Simulation summary

[r²SCAN] monoclinic HfO₂, Ru interstitial, total magnetic moment 1 μB for q = +1 and 0 μB for q = 0 (remark: such energies were too low in their lab check): classical (Franck-Condon) emission energy for radiative electron capture at charge +1 = 0.64 eV, vertical photoionisation energy for electron release from charge state 0 = 2.42 eV
[DD-r2SCAN] beta-Si₃N₄, Sb at the Si position, spin magnetic moments of 1 and 0 μB in charge states 0 and -1, respectively, metastable in charge state -1 (remark: one charge is never the lowest (negative U); such values missed their lab check): classical (Franck-Condon) emission energy for radiative electron capture at charge 0 = 1.45 eV, vertical photoionisation energy for electron release from charge state -1 = 3.80 eV, vertical luminescence energy for valence-band hole capture, initial defect charge -1 = 3.15 eV, E_abs for hole photoemission to the valence band from q = 0 (vertical) = 5.51 eV